Calculated properties

| Compound | Space group | System | measured | Functional | Remark | Result |
|---|---|---|---|---|---|---|
| CrPd4Au3 | I4/mmm | no spin | - | GGA-PBEsol | - | lattice constant a 3.933 Å; lattice constant c 15.55 Å; density 14.75 g/cm³; mean distance to the nearest neighbour 2.712 Å |
| LiHfCoGe | F$\bar{4}$3m, no. 216 | fixed LiHfIrGe cell | - | HSE | - | computed smallest direct gap 2.132 eV; shear modulus (Hill average) 58.69 GPa; Young's modulus (Hill average) 142.7 GPa; elastic constant C11 145.5 GPa; elastic constant C12 52.81 GPa; elastic constant C44 68.74 GPa |
| Ta$_6$FeBi$_2$ | P$\bar{6}$2m, no. 189 | - | - | LDA | - | computed band gap 0.00 eV |
| Pt$_3$AuZn$_4$ | P4/mmm, no. 123 | uniaxial [100] strain of +0.5% | - | GGA-PBEsol | - | volume 14.4 Å³/atom |
| Mn$_2$RuGa | P4/mmm, no. 123 | - | - | WC | not the ground state | volume 12.7 Å³/atom |
| Cu2AlInO4 | R-3m | - | - | r²SCAN | - | mean electron effective mass 0.68 m_e |
| LuZrSbO6 | P312 | - | - | GGA-PBEsol | - | formation energy -2.74 eV/atom |
| Nb3Te2 | I4/mmm | +1.5% uniaxial strain along [110] | - | r²SCAN+rVV10 | - | density of states within about 0.2 eV of the Fermi level 0.480 states/eV per atom |
| 4H-SiC | P6$_3$mc, no. 186 | - | refractive index 2.6 (4H) | G0W0+BSE | - | refractive index at 589 nm with excitons 2.682 |
| 1T-TiS$_2$ | P$\bar{3}$m1, no. 164 | - | - | LDA | - | elastic constant C13 18.82 GPa; elastic constant C33 83.09 GPa; elastic constant C44 29.56 GPa; Poisson's ratio (Hill average) 0.199 |
| Cu$_6$SiGe | Pmm2, no. 25 | - | - | GGA-PBEsol | - | volume 12.0 Å³/atom |
| Mn$_2$Mg$_5$Ga | Pbam, no. 55 | - | - | r²SCAN | - | density 3.307 g/cm³; mean distance to the nearest neighbour 2.930 Å; lattice constant a 6.031 Å; lattice constant b 12.04 Å; lattice constant c 4.166 Å; mean distance from the Mg site to its 12 nearest neighbours 2.998 Å |
| NbMoMgC | P$\bar{3}$m1, no. 164 | - | - | HSE | doubtful: it includes the strain energy of another functional's geometry | formation energy -0.18 eV/atom |
| Mn$_5$FeCo$_4$ | P4/mmm, no. 123 | - | - | r²SCAN | doubtful | formation energy -0.08 eV/atom |
| CaPbGe$_2$O$_6$ | Fm$\bar{3}$m, no. 225 | - | - | r²SCAN | - | density 7.418 g/cm³; mean distance to the nearest neighbour 2.055 Å; lattice constant a 7.591 Å; mean distance from the Ca site to its 12 nearest neighbours 2.684 Å |
| Mg2Pb3S3Se2 | Imm2 | -1% biaxial strain in the (001) plane | - | GGA-PBEsol | - | hole mass (harmonic mean over directions) 0.229 m_e; energy relative to the unstrained cell 1.750 meV/atom; mean in-plane stress, positive in tension -1.156 GPa |
| spinel MgNi$_2$O$_4$ | - | - | - | GGA-PBEsol | - | formation energy -1.34 eV/atom |
| Se$_3$Te$_2$ | Cc, no. 9 | (001)-plane biaxial strain: +1.2% | - | MGGAC | - | hole mass (harmonic mean over directions) 0.967 m_e |
| AgZnSbO$_4$ | I$\bar{4}$, no. 82 | - | - | r²SCAN | - | formation energy -1.14 eV/atom |
| monoclinic Cu$_2$SiS$_3$ | Cc, no. 9 | - | - | PET-OMat-S+D3(BJ) (machine-learned potential) | - | volume 17.1 Å³/atom |
| Zr$_2$FeIr$_2$CoGa$_2$ | P$\bar{4}$m2, no. 115 | - | - | GGA-PBEsol | - | elastic constant C13 176.5 GPa; elastic constant C33 261.3 GPa; elastic constant C44 94.16 GPa; largest spin moment on one atom 0.994 μB; Poisson's ratio (Hill average) 0.348; longitudinal speed of sound in a polycrystal 5.044 km/s |
| BaZn2Si | Pmmn | - | - | r²SCAN+SOC | - | density of states within about 0.2 eV of the Fermi level 0.368 states/eV per atom; energy relative to the R3m structure 3.32 meV/atom |
| C6H8Cl2N2Ni | P2/c | at 3 GPa | - | LDA+U | - | computed band gap 2.45 eV |
| Rb$_2$PuO$_2$Cl$_4$ | C2/m, no. 12 | (001)-plane biaxial strain: +1.6% | - | mBEEF | - | largest spin moment on one atom 2.101 μB; energy relative to the unstrained cell 0.621 meV/atom; mean in-plane stress, positive in tension 0.365 GPa |